Compound & System & Functional & Remark & Result \\
\hline
CH3CH2OH on Me-amd-precovered Ir(111) (2.5 Me-amd/nm²) & 1.61 nm² cell, Me-amd: N,N'-dimethylacetamidinate & rev-vdW-DF2 & - & maximum C–H bond distance in the adsorbate 1.11 Å; carbon–carbon bond length in the adsorbate 1.52 Å; C–O bond distance in the adsorbate 1.43 Å; O–H bond distance in the adsorbate 0.99 Å \\
monoclinic (P21/c) ZrO2 where Sc occupies 6.25% of the cation sites and H occupies 3.12% of the anion sites & unstressed, disorder represented by a single Zr30Sc2O62H2 quasirandom cell & LDA & not checked against measurements & theoretical energy band gap (counting any defect levels) 3.72 eV \\
Zr(NMe2)4 adsorbed on bare TiN(111), ending in Ti & adsorbed without dissociation, 0.68/nm² & rev-vdW-DF2 & at best metastable, as a reacted form is lower in r2SCAN+rVV10 & closest bonding distance of adsorbate N to surface Ti 2.21 Å \\
borosilicate glass (BSG) with 4 B atoms per 15 Si atoms (Si30B8O72 cell) & one He atom, at one cell's bottleneck, in a ring of 8 Si, 3 B and 11 O atoms, centred 1.99 Å from the nearest atom of the undisturbed glass, closest contact He to O 2.34 Å & r²SCAN+rVV10 & not checked against measurements; the glass is a bond-switching model & gas permeation barrier, taken as the maximum insertion energy along the easiest path through the glass with respect to the free gas 0.20 eV; energy barrier for diffusion along the easiest path through the glass (highest point minus lowest-energy site) 0.24 eV; ZPVE contribution to the permeation energy barrier 0.04 eV \\
MoO(OH)Cl2 on a tetragonal MoSi2(110) surface terminated by both Mo and Si atoms & - & rev-vdW-DF2 & - & net Bader charge of the adsorbate -1.32 e; ΔWF on adsorption, 1.25 nm² per adsorbate 0.25 eV; ω_max of the adsorbate (harmonic) 3669 cm^-1 \\
N2O* → NO* + N* on Mo(110) precovered with 2.7 CH2CHCH2/nm² & simulation cell of 1.12 nm² in the surface plane & RPBE//rev-vdW-DF2 & - & E_a,rev (from separately adsorbed products) 2.25 eV; transition-state energy relative to the gas-phase reactant -1.52 eV \\
amorphous Si2N2O with surface concentrations [NH2] = 1.7 nm⁻², [OH] = 3.4 nm⁻² and [NH] = 3.4 nm⁻² & etch step (*N)(*O)2Si(NH2) + HF(g) + HF(g) → (*N)(*O)2SiF + HF(g) + NH3(g) (HF replacing NH2, with a second HF as the proton's relay), 1.18 nm² slab cell, reaction at the Si with starting bonds of 1.63 and 1.64 Å to O and 1.71 and 1.72 Å to N, of which the 1.71 Å one is cleaved & rev-vdW-DF2//r²SCAN+rVV10 & not checked against measurements; one patch of a glass that a learned potential made; one site of one small amorphous model; the surface is metastable, as it has a lower form & co-adsorption energy of the two reactant molecules (negative if bound) -1.72 eV \\
amorphous In-Ga-Zn oxide (In:Ga:Zn = 1:3:6) & O atom (bonded to 1 Ga and 2 Zn at 1.84 to 1.94 Å), defect-free, quenched sample 7 & LAK on r²SCAN geometries & such values missed their lab check; a learned potential made the glass & electric quadrupole coupling constant C_Q of the O-17 nucleus 2.98 MHz \\